crystal	system	functional	remark	result
α-cristobalite SiO₂(101) surface with 4.9 single silanol groups per nm²	Si atom (in C4H12NO3Si; bonded to N and 2 C, and to O of the surface) of the adsorbed product of the step O-SiMe2(NMe2)* + O3 → O-SiMe(NMe2)(CH2-OOOH)* (earlier: SiMe2(NMe2)2 binds at O-H and loses NMe2 as HNMe2), coverage 0.61 per nm²	PBEsol ΔSCF on r2SCAN+rVV10 geometries	not checked against measurements; the product may have lower forms	Si 2p3/2 core-level shift relative to Si bonded to 2 N and 2 C in gas-phase SiMe2(NMe2)2 1.20 eV
uncovered (0001) face of ruthenium	Si atom (in H3NSi3; bonded to H and N, and to 2 Ru of the surface; one of 2 alike) of reacted trisilylamine (split into H6NSi3 (on Ru) and 3 × H (on Ru)), coverage 0.99 per nm²	RPBE ΔSCF on r2SCAN+rVV10 geometries	not checked against measurements; other products may be lower	Si 2p3/2 XPS chemical shift vs. Si bonded to 3 H and N in the free SiH₃(NSi₂H₆) molecule, corrected by adding the work function of the surface without the adsorbate -2.23 eV